DFT results

Calculations on CaMgSb (space group I4/mmm) with GGA-PBEsol yield a mean density of states in a window of roughly ±0.4 eV centred on EF of 0.224 states/eV per atom. Calculations on VPdAu (space group C2/c) with GGA-PBEsol yield a mean atomic volume of 14.6 Å³ per atom. With PET-OMat-S (machine-learned potential), we obtain for an Au-for-Rh substitution in IrRh2Pt (space group P4/mmm) (1 in 16) a ΔE_sub of 0.90 eV. With r²SCAN, we obtain for Pb3SnSe2Te2 (space group Cm) a calculated VBM–CBM gap of 0.73 eV. Calculations on a Zn-for-Fe substitution in Co2FeAl (space group Fm-3m) (1 in 8) with HSE (remark: doubtful: it includes the strain energy of another functional's geometry) yield a ΔE_sub of 1.63 eV. Calculations on a neutral Ba vacancy in Ba2Au2SnAs (space group P-6m2) (24-atom cell, from the pure elements) with r²SCAN yield an E_form of 4.03 eV. Calculations on Sc4Zn(101) surface (space group I4/mmm) (6.4 Å film) with HSE12 yield a vacuum work function of 2.80 eV. With HSE, we obtain for strontium arsenide(0001) surface (space group P-3m1) (13.5 Å film) a VBM depth below vacuum of 3.28 eV. With PET-OMat-S (machine-learned potential), we obtain for Cd4Hg2SeSTe4 (space group C222) a bulk modulus B0 of 38 GPa. With r2SCAN+rVV10, we obtain for a Sn-for-Ta substitution in trirutile-type nickel tantalate (1 in 8) a total magnetic moment per cell of 7.013 μ_B and a maximum site-projected spin moment of 1.683 μ_B. With optB86b-vdW, we obtain for Sn2HgBi2(001) surface (space group P-1) (17.2 Å film) a vacuum work function of 4.23 eV. With HSE, we obtain for Al substituting for B in H4CuBO4Cl (space group P4/n) (1 in 4) (remark: doubtful) a calculated width of the largest electronic gap close to EF of 3.670 eV. Calculations on Cd3Hg2Se5(11-20) surface (space group R3m) (6.5 Å film) with HSE yield a VBM depth below vacuum of 5.97 eV. With HSE, we obtain for the neutral Li interstitial in Ba2Zr6O13 (space group C2/m) (42-atom cell) a mean density of states in a window of roughly ±0.4 eV centred on EF of 0.122 states/eV per atom. Calculations on BaY4In5 (space group P4/mmm) with GGA-PBEsol yield a lowest optical phonon frequency at Γ (imaginary shown as negative) of 40.95 cm⁻¹. With GGA-PBEsol, we obtain for a neutral Au vacancy in a sheet of AuCoF6 (32-atom cell, from the pure elements) an E_form of 1.58 eV. Calculations on Y2Lu2As2SbBi (space group P2/m) with PET-OMat-S (machine-learned potential) yield an aggregate shear-wave velocity VS of 2.209 km s⁻¹ and a θD from the mean sound velocity of 244.0 K. With GGA-PBEsol, we obtain for In substituting for Ge in Hf5Ge3 (space group P63/mcm) (1 in 12) a mean density of states in a window of roughly ±0.4 eV centred on EF of 0.499 states/eV per atom. With HSE, we obtain for the (010) surface of MgNiIn (space group Pnma) (8.6 Å film) a vacuum work function of 4.00 eV. With r²SCAN, we obtain for an In-for-Zn substitution in La4Ag3Zn (space group P4/mmm) (1 in 4) a mean density of states in a window of roughly ±0.4 eV centred on EF of 0.960 states/eV per atom. Calculations on Pb8Se3Te2S3 (space group P2/m) with r²SCAN yield a photon energy at which the absorption coefficient reaches 10 μm⁻¹ of 1.586 eV, a reflectivity at 589 nm of 51.85 %, an extinction coefficient k at 589 nm of 1.623, a n at 193 nm of 0.909 and an extinction coefficient k at 193 nm of 1.371. Calculations on MgPd2As(001) surface (space group Cmcm) (14.4 Å film) with r²SCAN yield an average nearest-neighbor distance ⟨dNN⟩ of 2.553 Å, a z_max − z_min of the slab's atomic positions of 13.36 Å and a min. internuclear distance of 2.432 Å. Calculations on a 2D slab of IrPS3Se (space group C2/m) (2 layers) with HSE06+D3 yield a calculated min. direct gap of 2.686 eV. Calculations on the (111) surface of L12 Ni3Ge (space group Pm-3m) (6.1 Å film) with r²SCAN yield a surface energy of 1.78 J m⁻². Calculations on Ba2Sr3Au2O8 (space group Fmm2) with SevenNet-l3i5+D3(BJ) (machine-learned potential) yield a bulk modulus B0 of 85 GPa. Calculations on MnPd2Al4 (space group C2/m) with PBEsol+DMFT yield a long-time d-shell moment in the paramagnet (maximum over sites) of 2.622 μ_B and a largest equal-time local magnetic moment of any d shell of 2.992 μ_B. Calculations on a neutral missing Eu atom in EuMoO4Cl (space group C2/m) (28-atom cell) with r²SCAN yield a total magnetic moment per cell of 17 μ_B and a maximum site-projected spin moment of 6.024 μ_B. Calculations on a neutral Bi vacancy in a sheet of Bi2S2Se (35-atom cell) with HSE yield a calculated width of the largest electronic gap close to EF of 1.751 eV and a calculated E_gap (HOMO-LUMO) of 0.000 eV. With r²SCAN, we obtain for a B-for-C substitution (next to 1 Si and 3 W) in NbWSi2C4 (space group P3m1) (1 in 16) a ΔE_sub of 0.61 eV. Calculations on Sb substituting for Ge (4-fold site) in Ca2PtGe2 (space group C2/m) (1 in 12) with r²SCAN yield a lattice parameter a of 10.71 Å, a b lattice parameter of 4.411 Å, a c-axis length of 10.55 Å, a mean dopant-site bond length (CN = 4) of 2.767 Å and a change in cell volume per atom of 1.474 %. With optB88-vdW, we obtain for PdCuSn4 (space group Fmmm) a mean density of states in a window of roughly ±0.4 eV centred on EF of 0.426 states/eV per atom. With r²SCAN, we obtain for a neutral missing Ca atom in CaNi3O4 (space group Pm-3n) (32-atom cell) a mean density of states in a window of roughly ±0.4 eV centred on EF of 0.272 states/eV per atom, a DOS spin polarization near EF of -18.58 %, a total magnetic moment per cell of 3.137 μ_B and a maximum site-projected spin moment of 0.311 μ_B.